| formula | symmetry | functional | result |
|---|---|---|---|
| Au1 Ge1 P1 | R3m | r2SCAN | calculated band gap 0.97 eV |
| Al2 Mg2 S5 | P-3m1 | r2SCAN+rVV10 | net magnetic moment 0.00 μB per atom |